Simulation summary

At the DFT-r2SCAN level, γ-Y2Si2O7 shows a ρ of 4.05 g/cm^3, a ΔE vs. competing phases of -22 meV/atom and an energy of cohesion of 6.89 eV/atom. Experimentally, it has a density of 4.04 g/cm³ (γ, theoretical density).